a free-standing (001) film of 6 cation layers cut from polar orthorhombic (Pca21) ZrO2, polar axis c, with 1 H2O taken up on each face and 1 × (H⁺ taken off on the positive face and H⁺ added on the negative face) per 27 Å² cell / HSE06 on r2SCAN+rVV10 geometries (remark: this method missed its lab check; sensitive to the arrangement of H; the k-mesh can miss a band edge) / ionisation energy (from the bulk band edge, polarization's positive face) 7.52 eV / ionisation energy (from the bulk band edge, polarization's negative face) 6.51 eV
Pca2_1 HfO2 (101) slab in vacuum (8 cation layers), polar axis c, with 3 × (O replaced by NH) on each face per 36 Å² cell / HSE06 on r2SCAN+rVV10 geometries (remark: this method missed its lab check; it may have no barrier to the lower form; sensitive to the arrangement of H; only metastable; the k-mesh can miss a band edge) / ionisation energy (from the bulk band edge, polarization's positive face) 5.59 eV / ionisation energy (from the bulk band edge, polarization's negative face) 7.56 eV
unsupported 6-cation-layer Hf0.5Zr0.5O2 (100) slab cleaved from the monoclinic P21/c phase, Hf and Zr in alternate planes, with 1 × (3 O replaced by 2 N) on each face per 27 Å² cell / one-shot HSE06 on r2SCAN+rVV10 orbitals and geometries (remark: not checked against measurements; the k-mesh can miss a band edge) / ionisation energy (mean of both faces) 6.22 eV / electron affinity (mean of both faces) 2.37 eV / calculated band gap (counting any surface states) 3.85 eV